Calculated properties

learned potential, on a structure that it relaxed and DFT didn't gives the (10-11) surface of Chevrel phase LiMo6Se8 (space group R-3) an adsorption energy of OH by a learned potential, on a structure that it relaxed and DFT didn't of 0.284 eV.